DFT results

Within r2SCAN+rVV10, an isolated Cu adatom on Cu(111) with 0.25 ML of In substituted into the surface layer (remark: this method missed its lab check on metal adatoms; the added element's arrangement is assumed) is found to have an adsorption energy from the free atom (negative if bound) of -3.348 eV.